At the PBEsol ΔSCF on r2SCAN+rVV10 geometries level, a surface Ti atom (bonded to 6 O; 1.5 Å below the adsorbate-free surface's top heavy atom; Ti-O 1.81 to 2.16 Å) beside intact adsorbed ZrCl4 on TiO2(001) (anatase, hydroxylated, terminal OH at 4.7 nm⁻²) (adsorbed at a surface density of 0.78 × 10¹⁴ per cm²) (remark: its lab check passed, but had no case like this; the real surface's full reconstruction is left out; its calibration, in a metal, may not carry over; less sure, as electrons probably drifted into a level that the hole pulls down; less sure for a transition metal in a compound) shows a core-level Ti 2p3/2 binding energy (from the vacuum level of the adsorbate-free surface, calibrated to one measured line) of 462.77 eV.